Within r2SCAN meta-GGA, La3PtIn in C2/m is found to have a unscreened plasma energy of free electrons of 2.27 eV, a least unscreened plasma energy over polarisations of 1.89 eV, a lowest plasmon of 11.16 eV, a plasmonic quality −ε1/ε2 at 633 nm of 0.31, a sunlight absorbed by an opaque piece of 42 % and a daylight through a 10 nm film of 29 %.
La3Cu3Ga8 in Immm was studied in r2SCAN meta-GGA, where its unscreened plasma energy of free electrons equals 2.60 eV, its least unscreened plasma energy over polarisations equals 2.24 eV, its lowest plasmon equals 13.68 eV, its plasmonic quality −ε1/ε2 at 633 nm equals 0.04, its sunlight absorbed by an opaque piece equals 39 % and its daylight through a 10 nm film equals 15 %.
Within r2SCAN meta-GGA, RhLaSb in #62 is found to have a unscreened plasma energy of free electrons of 3.02 eV, a least unscreened plasma energy over polarisations of 2.69 eV, a lowest plasmon of 14.07 eV, a sunlight absorbed by an opaque piece of 54 %, a daylight through a 10 nm film of 31 % and a width of hyperbolic range of 0.00 eV.
Within r2SCAN meta-GGA, CuPt4Y in #216 is found to have a unscreened plasma energy of free electrons of 5.11 eV, a sunlight absorbed by an opaque piece of 36 %, a daylight through a 10 nm film of 18 % and a mean interband ε2 from 800 to 2500 nm of 38.